Calculated properties

Compound; Case; Method; Remark; WF shift vs. uncoated substrate (flat-band vacuum-level step) [eV]
bare rutile GeO2(110); ordered monolayer of the phosphonic acid C18H39O3P (R-PO(OH)2 → RPO3H* + H*, R = octadecyl, H* on a surface anion), 4.2 molecules per nm², 3 per cell; BEEF-vdW on rev-vdW-DF2 geometries; "this kind of calculation missed its lab check; sensitive to the slab's thickness; such changes were mostly too negative; not every molecule is bonded to the surface; protons moved, so the layer isn't quite the equation's product"; -2.66